DFT results

r2SCAN meta-GGA predicts that rhombohedral BaPdF6 (R-3m) has an electric field gradient (EFG) V_zz at barium nuclei of 0.65 ×10²¹ V/m², an asymmetry parameter η of the Ba EFG tensor of 0.00, an absolute value of eQV_zz/h at the barium nucleus of 3.70 MHz, a position of the highest-frequency peak in the barium NQR spectrum of 1.85 MHz, an electric field gradient (EFG) V_zz at fluorine nuclei of 21.6 ×10²¹ V/m² and an asymmetry parameter η of the F EFG tensor of 0.18.